First-principles data

Crystal & System & Method & Remark & Result \\
\hline
reaction Ru(acac)2(CO)2* → Ru(acac)2(CO)* + CO* on Ru(0001) precovered with 12.6 Si per nm² & 1.59 nm² cell, acac: acetylacetonate & rev-vdW-DF2 & this method missed its lab check on clean surfaces' barriers; the layer has a lower arrangement that the search missed; the search may have missed a lower arrangement of the layer; DFT didn't follow the whole path & energy of the transition state relative to the gas-phase reactant -0.08 eV \\
reaction Mo(PhEt)2* → Mo(cyclo[C(CHCH3)CHCHCHCHCH])(PhEt)* + H* on Mo(110) precovered with 4.6 NH per nm² & 1.75 nm² cell, PhEt: ethylbenzene & rev-vdW-DF2 & this method missed its lab check on clean surfaces' barriers; any barrier to entering the layer is left out & energy of the transition state relative to the gas-phase reactant -0.99 eV \\
dissociation of adsorbed Al(CH$_{3}$CH(CH$_{2}$)CH$_{3}$)2I into adsorbed Al(CH$_{3}$CH(CH$_{2}$)CH$_{3}$)I and CH$_{3}$CH(CH$_{2}$)CH$_{3}$ on Al/Sc-terminated Al$_{3}$Sc(111) & - & rev-vdW-DF2 & this method missed its lab check & energy of the transition state relative to the gas-phase reactant -1.36 eV \\
reaction AlH2(Cp)* → AlH2* + (Cp)* on Al/Ir-terminated IrAl(110) & - & optB88-vdW//rev-vdW-DF2 & the same calculation in rev-vdW-DF2 missed its lab check; the barrier may be far too high, as the path may not begin at the reactant's lowest pose & energy of the transition state relative to the gas-phase reactant -2.21 eV \\
HCl* → Cl* + H* on Ir(111) & - & RPBE//rev-vdW-DF2 & - & energy of the transition state relative to the gas-phase reactant 0.27 eV \\
the reaction Cu(dmap)2* → Cu(CH3N(CH3)CH2C(CH3)O)(dmap)* + H* on Al-terminated θ-CuAl2(001) precovered with 3.8 CH3 per nm² & 1.83 nm² cell, dmap: 1-dimethylamino-2-propoxide & RPBE//rev-vdW-DF2 & the barrier may be too high, as the path starts above the reactants' lowest state; the surface itself rearranges; the layer rearranges into a higher form than its reference, and a lower one may exist; the search may have missed a lower arrangement of the layer & energy of the transition state relative to the gas-phase reactant 0.13 eV \\
the reaction CH3CH(CH3)OH* → CH3CH(CH2)OH* + H* on Rh(111) precovered with 9.9 CO per nm² & 1.01 nm² cell & rev-vdW-DF2 & this method missed its lab check on clean surfaces' barriers; any barrier to entering the layer is left out & energy of the transition state relative to the gas-phase reactant 0.05 eV \\
reaction Ni(acac)2* → Ni(CH3C(O)CHC(CH2)O)(acac)* + H* on Ni/Si-terminated NiSi(111) precovered with 2.6 H per nm² & 1.54 nm² cell, acac: acetylacetonate & rev-vdW-DF2 & this method missed its lab check on clean surfaces' barriers & energy of the transition state relative to the gas-phase reactant -1.22 eV; energy of the transition state less that on the clean surface, both relative to the gas 0.78 eV \\
C$_{2}$H$_{6}$_ads → C$_{2}$H$_{5}$_ads + H_ads on silicon-terminated CoSi$_{2}$(111) & - & RPBE//rev-vdW-DF2 & - & energy of the transition state relative to the gas-phase reactant 1.59 eV \\
the reaction SiCl3N(C(CH3)(NCH(CH3)2))(CH(CH3)2)* → SiCl2N(C(CH3)(NCH(CH3)2))(CH(CH3)2)* + Cl* on Si-terminated NiSi2(111) & - & RPBE//rev-vdW-DF2 & the saddle is mainly another motion than the bond's breaking & energy of the transition state relative to the gas-phase reactant 2.44 eV \\
reaction TiCpCl3* → TiCl3* + (Cp)* on Si-terminated C54-TiSi2(111) & - & RPBE//rev-vdW-DF2 & DFT didn't follow the whole path & energy of the transition state relative to the gas-phase reactant 2.10 eV \\
reaction HiPr-amd* → iPr-amd* + H* on Co/Si-terminated CoSi(100) & HiPr-amd: N,N'-diisopropylacetamidine, iPr-amd: N,N'-diisopropylacetamidinate & RPBE//rev-vdW-DF2 & - & energy of the transition state relative to the gas-phase reactant 0.56 eV \\